First-principles data

compound  space group  system  method  remark  average DOS within approximately ±0.2 eV of the Fermi level [states/eV per atom]
Mg-Ga-Sn compound Mg₄GaSn  P4/mmm, No. 123  -  HISS  -  0.313
Nb-Ru-Ni-Al compound NbRu₃Ni₂Al₄  Amm2, No. 38  (010) facet, 6.3 Å film  r²SCAN  -  0.629
TaNbWSi6  Fmm2  (010) surface, 8.0 Å film  r²SCAN+D3(BJ)-ATM  doubtful  0.460
In6Sn  R-3  (10-10) surface, 8.1 Å film  HSE06  doubtful  0.320